r²SCAN+U predicts that monoclinic Cu3GeBr2F6 (space group C2/m) has a calculated band gap of 0.0 eV.
r²SCAN+U gives monoclinic copper manganese oxide Cu7Mn11O24 (space group C2/m) a calculated band gap of 0.1 eV.
DFT-HSE06 predicts that MgPd3Au2 (space group Cmmm) has a calculated band gap of 0.0 eV.
r²SCAN+rVV10 gives orthorhombic rubidium sodium indium arsenide Rb2NaInAs2 (space group Ibam) a calculated band gap of 1.1 eV.
DFT-HSE06 gives triclinic magnesium cobalt diphosphate (space group P-1) a calculated band gap of 4.9 eV.
DFT-HSE06 gives V2Se9 (space group C2/c) a calculated band gap of 1.6 eV.
DFT-HSE06 gives C36H30N4 (space group P-1) a calculated band gap of 1.0 eV.
GW (G₀W₀@r²SCAN) gives beta-SeO2 (space group Pmc21) a calculated band gap of 5.9 eV.